1. Sn4S5Te2Se [Pm, #6]: r2SCAN+rVV10 (remark: doubtful: it includes the strain energy of another functional's geometry) enthalpy of mixing ΔH_mix from the Pm end members Sn4S5Se3 and Sn4S5Te3 1.519 meV per atom